Calculated properties

NbBr₅ on Si-precovered (13.7 nm⁻²), Si-terminated NbSi₂(101̄2), simulation cell of 1.53 nm² in the surface plane by optB88-vdW//rev-vdW-DF2 (remark: the same calculation in rev-vdW-DF2 missed its lab check on clean surfaces; the surface itself rearranges; the layer has a lower arrangement that the search missed) -> adsorption energy (negative if bound) -1.95 eV
magnesium aluminium oxide spinel [Fd3̄m], Ni interstitial (Niᵢ) by DD-RSH-CAM (remark: a lower state may be missing; less sure for a partly filled d or f shell; a charge may not be stable; the host's gap may be too wide; this method missed its lab check) -> transition level above valence band (-1/-2) 9.22 eV, transition level below conduction band (-1/-2) 0.02 eV
amorphous oxide of Ga and Zn in the atomic ratio 5:1, Ga atom (bonded to 5 O at 1.89 to 2.18 Å), non-defective cell, melt-quench realization 5 by r²SCAN with semicore states (remark: such values missed their lab check; a learned potential made the glass) -> quadrupole coupling C_Q of ⁷¹Ga 14.2 MHz
EtOH adsorbed on GaAs(100)-(2×2), ending in As-S pairs, adsorbed as the whole molecule, 0.78 per square nanometre by ωB97M-V//r²SCAN+rVV10 (remark: not checked against measurements) -> adsorption energy (negative if bound) -0.65 eV
ordered Hf₀.₅Zr₀.₅O₂ [Pc], W–La defect pair (W_Hf–La_Zr), polar orthorhombic phase, Hf and Zr in alternate (001) planes, charge -3, spin 1, about C1 symmetry, nucleus: O with 2 Zr at 2.00 to 2.10 Å and 1 W at 2.07 Å, 2.07 Å from the atom with the most spin by PBEsol on HSE06 geometries (remark: the sign means little, as η is near 1) -> quadrupole coupling eQVzz/h of ¹⁷O 1.74 MHz
clean (001) surface of anatase TiO₂, etch step Cl2(g) → Cl (on 1 O and 1 Ti) + Cl (on 1 Ti), with the surface's Ti-O parted (Cl2 breaking its Cl-Cl bond), lateral cell area of 1.28 nm² by RPBE//r²SCAN+rVV10 (remark: not checked against measurements; a higher saddle may lie on the way; a lower path may exist; the saddle covers only a later part of the step; the surface is metastable, as it has a lower form) -> activation barrier (from the start of the path) 0.10 eV, transition-state energy (relative to the separated reactants) -0.05 eV
gaseous YCl3(NH3), name: amminetrichloroyttrium by binary-encounter-Bethe (BEB) theory on G0W0 levels//ωB97X-D3(BJ) (remark: not checked against measurements) -> total electron-impact ionization cross section at 100 eV 17.2 Å², total electron-impact ionization cross section at 200 eV 13.3 Å², total electron-impact ionization cross section at 500 eV 7.65 Å², total electron-impact ionization cross section at 1000 eV 4.59 Å²
Al(CH3CH(CH2)CH3)2(Me-amd) adsorbed on Al/Co-terminated CoAl(110), Me-amd: N,N'-dimethylacetamidinate by optB88-vdW//rev-vdW-DF2 (remark: the same calculation in rev-vdW-DF2 missed its lab check on binding energies; the program warned about an electronic state) -> harmonic free energy of adsorption at 10 Pa (300 °C) -0.14 eV, harmonic free energy of adsorption at 10 Pa (400 °C) 0.22 eV
Si3Ge (P-4m2) with Te on 0.521% of the Si sites (1.9×10²⁰ cm⁻³), ordered alloy, periodic array of neutral dopants, site beside 2 Si and 2 Ge, at the undoped r2SCAN lattice, site symmetry mm2, no spin-orbit coupling by TASK on r²SCAN geometries (remark: not checked against measurements) -> calculated band gap of the undoped host 0.757 eV
MoN (molybdenum mononitride) [Pnma], Pᵢ diffusion, parallel to [001], the direction of highest diffusivity, at equilibrium P replaces one N and pushes it off its site by RPBE + harmonic transition-state theory on rescaled r²SCAN geometries and vibrations (remark: not checked against measurements; the small cell strains the interstitial, raising its energy; the small cell strains the saddle, raising its energy; one saddle of the network is mostly a move of host atoms, with an assumed prefactor; a lower path may have been missed; most of the impurity would be trapped at vacancies, so a measured diffusivity would be lower; reaching this path from the most stable site may cost more) -> log10 of the diffusivity in m²/s (100 °C) -50.2, log10 of the diffusivity in m²/s (400 °C) -30.7, log10 of the diffusivity in m²/s (800 °C) -21.8, activation energy of diffusion (Arrhenius slope at 400 °C) 3.23 eV, log10 of the diffusion prefactor D0 in m²/s (400 °C) -6.6
Ga(C₂H₅)₃ + GeH₄ → GaH(C₂H₅)₂ + GeH₃CH₂CH₃ (gas-phase ligand exchange) by transition-state theory with Eckart tunneling on PBE0-D3(BJ)//ωB97X-D3(BJ) (remark: not checked against measurements) -> log10 of the rate constant in cm³ molecule⁻¹ s⁻¹ (100 °C, high-pressure limit) -31.0, log10 of the rate constant in cm³ molecule⁻¹ s⁻¹ (200 °C, high-pressure limit) -27.4, log10 of the rate constant in cm³ molecule⁻¹ s⁻¹ (300 °C, high-pressure limit) -25.0, log10 of the rate constant in cm³ molecule⁻¹ s⁻¹ (400 °C, high-pressure limit) -23.3
C-type yttrium sesquioxide, Ca-on-Y substitution (Ca_Y), at the Y site with 6 O neighbors (average distance 2.28 Å), spin moment 1 μB in the 0 charge state and 0 μB in the -1 charge state by HISS (remark: the same atoms are lower as another defect; from an extrapolated curve; such values missed their lab check) -> relaxation energy (charge 0, from the geometry of charge -1) 1.30 eV, Huang Rhys factor (charge 0, from the geometry of charge -1) 36
AlN (aluminium nitride), vacancy–Zr defect pair (Va_N–Zr_Al), charge +1, spin 1/2, about Cs symmetry, nucleus: Al with 4 N at 1.89 to 1.90 Å, 3.19 Å from the atom with the most spin by HSE06 -> quadrupole coupling eQVzz/h of ²⁷Al 1.22 MHz, field-gradient asymmetry η 0.57, net spin on the atom (in its Voronoi cell) 0.032 electrons, net s spin on the atom (in its PAW sphere) 0.001 electrons, net p spin on the atom (in its PAW sphere) 0.001 electrons, net d spin on the atom (in its PAW sphere) 0.005 electrons
amorphous indium gallium zinc oxide with an atomic ratio of In:Ga:Zn = 1:3:6, O atom (bonded to 1 In and 3 Zn; 3.87 Å from the defect) at interstitial H (charge +1; as a hydroxyl; nearest metals Zn at 2.3 Å, Zn at 2.4 Å, Zn at 2.5 Å, Zn at 2.6 Å and In at 2.8 Å) by LAK on r²SCAN geometries (remark: such values missed their lab check; a learned potential made the glass; includes a lasting rearrangement of the glass; the sign means little, as η is near 1) -> quadrupole coupling C_Q of ¹⁷O 1.73 MHz
HfO₂/Si(001) stack, O atom (bonded to 4 Hf at 2.04 to 2.41 Å; 2.6 Å from the defect's centre; 3.4 Å into the amorphous HfO2 from the interface) at an O vacancy (charge 0; 2.7 Å into the amorphous HfO2 from the interface) in a stack by r²SCAN ΔSCF on HSE06 geometries (remark: atoms' shifts narrowly missed their lab check; one small model of the interface) -> core-level O 1s binding-energy shift (relative to the mean line inside the amorphous HfO2 without the defect) -0.29 eV
alpha-aluminum(III) oxide [R3̄c], vacancy–C defect pair (Va_Al–C_Al), minimum-energy configuration at every charge state by DD-r²SCAN (remark: the spin is unsure; the supercell may bias an open shell's anisotropy; not checked against measurements) -> slope of the formation energy with tensile biaxial strain in the (001) plane (charge 0) 39 meV/%, slope of the formation energy with tensile strain under uniaxial stress along [100] (charge 0, minimum over orientations) 3 meV/%, slope of the formation energy with tensile strain under uniaxial stress along [100] (charge 0, maximum over orientations) 34 meV/%